hydroxylated (-111) surface of monoclinic ZrO2 with 4.5 bridging OH groups per nm², N atom (in C11H24HfN3; bonded to 2 C and Hf; N-C 1.44 to 1.45 Å, N-Hf 2.04 Å) of reacted HfCp(NMe2)3 (turned into C11H24HfN3 (with H from the slab, on O)), adsorbed at a surface density of 0.75 × 10¹⁴ per cm²; PBEsol ΔSCF on r2SCAN+rVV10 geometries (remark: not checked against measurements; other products may be lower); N 1s core-level shift (CLS) from the N site with 2 C and one Hf as bonded neighbors in gas-phase Hf(C5H5)(NMe2)3 -0.29 eV